Simulation summary

Within r2SCAN+SOC, Zr substituting for Ti in ScTi2Al4 (I4/mmm) (1 in 8) is found to have a DOS within ~0.4 eV of EF of 0.821 states/eV per atom. CdGe2O6Sn (C2/c) was studied in PBEsol, where its hole effective mass mh* harmonically averaged over directions equals 1.698 m0. a CoNiSi(110) slab (Pnma) (4.4 Å film) was studied in r2SCAN, where its DOS within ~0.2 eV of EF equals 0.628 states/eV per atom, its spin polarization around the Fermi energy equals -31.28 % and its highest spin moment of any atom equals 1.616 Bohr magnetons. A neutral Al vacancy in NaAlP2S6 (Fdd2) (40-atom cell, from the pure elements) was studied in r2SCAN, where its E_f equals 5.94 eV. Within r2SCAN, a CaMgYZn(110) slab (F-43m) (10.4 Å film) is found to have a calculated energy gap of 0.00 eV. Within r2SCAN+rVV10, an In2O5Sr2(100) slab (C2/m) (19.2 Å film) is found to have an E_surf of 0.84 J m-2. Within PBEsol, a S2Te2Y3(001) slab (C2/m) (21.5 Å film) is found to have a vacuum work function of 4.31 eV. Within r2SCAN, V substituting for Ti in K2TiO3 (Cmcm) (1 in 6) is found to have a ΔE_sub of 1.91 eV. LiNaO6Ru2 (C2) was studied in vdW-DF2 (remark: doubtful: it includes the strain energy of another functional's geometry), where its LiRuO3–NaRuO3 mixing energy (C2/m endmembers as reference) equals 16.17 meV atom⁻¹. Within LDA, a CHf2In2Ti4(101) slab (I4/mmm) (19.6 Å film) is found to have a vacuum work function of 4.16 eV. an As2Cd(001) slab (P41212) (5.1 Å film) was studied in TASK, where its valence band maximum below the vacuum level equals 4.64 eV. NSbSe (P21/c) was studied in LDA (remark: doubtful), where its electron effective mass equals 0.60 m0. Within HISS+SOC, ZrPtAl (P-62m) is found to have a calculated energy gap of 0.00 eV. Within r2SCAN+SOC, NiPt2 (I4/mmm) is found to have a net magnetic moment μ of 0.54 μB/atom. Within HSE06, an Al5Ni(110) slab (P4/mmm) (5.9 Å film) is found to have a vacuum work function of 4.51 eV. Within rev-vdW-DF2, Hf3SSe2Te3 (R3) is found to have a DOS within ~0.2 eV of EF of 0.219 states/eV per atom. Within r2SCAN, an InNiY(10-10) slab (P-62m) (6.4 Å film) is found to have a calculated energy gap of 0.00 eV. Within BEEF-vdW, Fe substituting for Co in CrMn2Co (Fm-3m) (1 in 8) (remark: doubtful) is found to have a DOS within ~0.4 eV of EF of 0.529 states/eV per atom, a spin polarization around the Fermi energy of 35.23 %, a total spin magnetic moment of the cell of 38.77 Bohr magnetons and a highest spin moment of any atom of 2.888 Bohr magnetons. A neutral Se vacancy in Fr4TiSe4 (I-42m) (36-atom cell) was studied in HSE06, where its calculated largest energy gap near the Fermi level equals 1.830 eV and its calculated highest occupied to lowest unoccupied eigenvalue gap equals 0.964 eV. Within PBEsol, the (11-20) surface of Ti4AuGaC2 (P-6m2) (6.1 Å film) is found to have an E_surf of 2.39 J m-2. A neutral Sn-on-Au antisite (SnAu) in AuSn3 (C2) (32-atom cell) was studied in optPBE-vdW, where its DOS within ~0.4 eV of EF equals 0.461 states/eV per atom. As measured, BaCu2S2 (Pnma) has a band gap of 2.3 eV (α). Within r2SCAN0, α-BaCu2S2 is found to have a calculated largest energy gap near the Fermi level of 2.902 eV and a calculated highest occupied to lowest unoccupied eigenvalue gap of 2.902 eV. Within PBEsol, MgAsTe2Br (C2/m) is found to have an average volume per atom of 29.0 Å3/atom. W substituting for Ta (next to 2 Ag, 7 Al, 3 Cu and 4 Ta) in Ta2AgCuAl2 (Pm) (1 in 12) was studied in PBEsol (remark: doubtful: the average over energy may be far from the value at the Fermi level itself, and can even change the other way), where its DOS within ~0.4 eV of EF equals 0.586 states/eV per atom.